Simulation summary

Calculations on a free pair of neutral antimony and xenon atoms (lowest electronic state found, relative to the separate atoms) with scalar-relativistic r2SCAN (remark: not checked against measurements) yield an interaction energy (3.75 Å apart) of 0.058 eV and an interaction energy (4 Å apart) of 0.016 eV.
Calculations on a free pair of neutral molybdenum and lutetium atoms (lowest electronic state found, relative to the separate atoms) with scalar-relativistic MP2 (remark: not checked against measurements) yield an interaction energy (0.4 Å apart) of 6850.5 eV, an interaction energy (0.45 Å apart) of 4805.1 eV, an interaction energy (0.5 Å apart) of 3381.4 eV, an interaction energy (0.6 Å apart) of 1757.5 eV, an interaction energy (0.7 Å apart) of 990.2 eV and an interaction energy (0.8 Å apart) of 580.6 eV.
Calculations on a free pair of neutral vanadium and rhenium atoms (lowest electronic state found, relative to the separate atoms) with scalar-relativistic Hartree-Fock (remark: not checked against measurements; lacks spin-orbit coupling, which matters here) yield an interaction energy (1.6 Å apart) of 8.896 eV and an interaction energy (1.8 Å apart) of 4.720 eV.
Calculations on a free pair of neutral lithium and cesium atoms (lowest electronic state found, relative to the separate atoms) with scalar-relativistic r2SCAN (remark: not checked against measurements) yield an interaction energy (0.35 Å apart) of 963.4 eV, an interaction energy (0.4 Å apart) of 701.0 eV, an interaction energy (0.45 Å apart) of 526.1 eV, an interaction energy (0.5 Å apart) of 403.1 eV, an interaction energy (0.6 Å apart) of 244.7 eV and an interaction energy (0.7 Å apart) of 153.4 eV.